Formula; System; Functional; Remark; Calculated electronic gap of the starting thin slab model, counting surface states [eV]; Position of the slab's highest filled level prior to reaction, with the vacuum level set to zero [eV]; Vacuum-referenced lowest unoccupied eigenvalue of the slab prior to the step [eV]; Calculated E_gap (thin slab, incl. surface states, TS) [eV]; Calculated thin-slab band gap including surface states after the reaction step and removal of any gaseous product [eV]; Position of the slab's highest occupied electronic level after the step and loss of any gaseous product (vacuum level set to zero) [eV]
H-covered 4H-SiC(0001̄) with one adatom bound to each topmost C; etch step (*Si)3CH + CH3(g) → (*Si)3C• + CH4(g) (CH3• taking H), 0.98 nm² cell; HSE06-D3(BJ)//r2SCAN+rVV10; on the hexagonally stacked one of this polytype's two terraces; 3.52; -4.45; -0.93; 2.24; 1.85; -4.57